DFT results

Calculations on an ordered monolayer of the carboxylic acid C5H10O2 (R-COOH → RCOO* + ½ H2, R = butyl) on bare Ni(111) substrate (molecules packed at 5.5 per nm², 2 to a cell) with rev-vdW-DF2 (remark: not checked against measurements) yield a reaction energy per molecule (from the uncoated surface and the gas, negative if favourable) of -1.07 eV, a reaction energy per area (from the uncoated surface and the gas, negative if favourable) of -5.9 eV/nm² and a work function of the uncoated surface of 5.37 eV.
With BEEF-vdW on rev-vdW-DF2 geometries, we obtain for an ordered monolayer of the phosphonic acid C7H9O3P (R-PO(OH)2 → RPO3H* + ½ H2, R = benzyl) on pristine (110) face of RuAl (molecules packed at 3.19 per nm², 2 to a cell) (remark: not checked against measurements; r2SCAN+rVV10's magnetism here may be an artefact) a reaction energy per molecule (from the uncoated surface and the gas, negative if favourable) of -1.84 eV and a work function of the uncoated surface of 4.91 eV.
Calculations on an ordered monolayer of the amine C18H39N (R-NH2 → RNH2*, R = octadecyl) on bare Ta(110) (5.21 molecules per nm², 2 per cell) with r2SCAN+rVV10 on rev-vdW-DF2 geometries (remark: not checked against measurements) yield a reaction energy per molecule (from the uncoated surface and the gas, negative if favourable) of -2.46 eV and a work function of the uncoated surface of 5.00 eV.